DFT results

crystal & symmetry & case & theory & remark & direction-averaged hole mass m$_h$ (harmonic mean) [m0] \\
\hline
Sc$_2$GeO$_5$ & C2/c & uniaxial strain ∥ [010]: -1% & SG4 & doubtful & 2.800 \\